Calculated properties

According to GGA-PBEsol, the point defect Ta_{V} (site 1 of 2) in rhombohedral MoV2HfO6 [R3, rhombohedral] (substituted fraction x = 1/8) (remark: doubtful: two programs disagree under PBEsol) has a substitution energy of 1.2 eV.
At the GGA-PBEsol level, Hf3Ir3Co3Al2In [Imm2] shows a magnetic moment of 0.2 μB/atom.
According to HSE, tetragonal Ir2UGe2(1 0 0) [P4/nmm, tetragonal] (6.2 Å thin film) (remark: not the ground state; doubtful: the result may have an error that comes from the set-up or the analysis) has a largest spin moment on one atom of 2.137 μB.
At the DFT-LDA level, the (001) surface of NaH [Fm-3m] (9.6 Å film) shows an ionization potential of 4.3 eV.
According to r²SCAN, hexagonal SnMn3 [P63/mmc, hexagonal] has a magnetic moment of 2.1 μB/atom.
At the r²SCAN level, orthorhombic ZnAu3Y3Mg2 [Amm2, orthorhombic] shows a lattice constant a of 4.007 Å, a lattice constant b of 13.10 Å, a lattice constant c of 7.508 Å, a density of 8.190 g/cm³, a mean distance to the nearest neighbour of 2.854 Å and a shortest distance between two atoms of 2.730 Å.
According to WC, the neutral point defect V_{Fe} in hexagonal Ga9Fe2La [P6/mmm, hexagonal] (24-atom simulation cell, with respect to the elemental phases) (remark: doubtful: it includes the strain energy of another functional's geometry) has a formation energy of 0.9 eV.
According to GGA-PBEsol, Sc6Ag5Sn [Immm] has a bulk modulus of 90 GPa.
At the GGA-PBEsol level, trigonal BiCdCsBr6(11-20) [P312, trigonal] (3.6 Å thin film) shows a surface energy of 0.1 J/m2.
According to HSE, the point defect Bi_{Si} in tetragonal Rh5Sc2B2Si [P4/mbm, tetragonal] (substituted fraction x = 1/4) has a density of states within about 0.4 eV of the Fermi level of 0.176 states/eV per atom.
According to HSE06+D3(BJ), an atomically thin sheet of hexagonal TiSe2 [P63/mmc, hexagonal] (3 layers thick) has a density of states within about 0.2 eV of the Fermi level of 0.149 states/eV per atom.
At the r²SCAN level, tetragonal TaYGe [P4/nmm, tetragonal] shows a volume of 21 Å³/atom.
At the r2SCAN+rVV10 level, the point defect Co_{Mn} in tetragonal MnGe2 [I4/mcm, tetragonal] (substituted fraction x = 1/8) (remark: doubtful: it includes the strain energy of another functional's geometry) shows a substitution energy of -0.1 eV.
According to GGA-PBEsol, the point defect O_{N} (next to 4 Nb, 1 Ti and 1 Zr) in tetragonal NbTiZr2N4 [P4mm, tetragonal] (substituted fraction x = 1/16) has a density of states within about 0.4 eV of the Fermi level of 0.399 states/eV per atom.
According to rVV10, the neutral point defect Cu_{i} in triclinic AgSe2O5 [P-1, triclinic] (32-atom simulation cell, with respect to the elemental phases) (remark: doubtful: a label or description may not fit the structure that was computed) has a formation energy of -0.4 eV.
According to r²SCAN, cubic ZnY4Se3 [Pm-3m, cubic] has a lattice constant a of 5.792 Å.